According to RPBE//rev-vdW-DF2, the reaction Ir(MeCp)(cod)* → Ir(MeCp)* + cod* on Ir(111) (cod: 1,5-cyclooctadiene) (remark: this method puts whole depositions too far uphill) has a reaction energy for separately adsorbed reactants and products of -1.24 eV.